DFT results

bixbyite Y<sub>2</sub>O<sub>3</sub>(111) fluorinated to 3.1 bridge-bonded F atoms nm⁻², surface Y atom (bonded to 4 O and 2 F; 1.0 Å below the surface's top heavy atom; one of 3 alike) / r²SCAN ΔSCF on r²SCAN+rVV10 geometries (remark: its lab check passed, but had no case like this; its calibration, in a metal, may not carry over; less sure for a transition metal in a compound) / core-level Y 3d5/2 binding energy (from the vacuum level, calibrated to one measured line): 161.66 eV